Calculated properties

rhombohedral thallium niobate (space group R3m, rhombohedral); HSE06 hybrid DFT; computed E_gap: 2.34 eV
orthorhombic Al₂GeO₅ (space group Pnnm, orthorhombic); HSE06 hybrid DFT; computed E_gap: 5.70 eV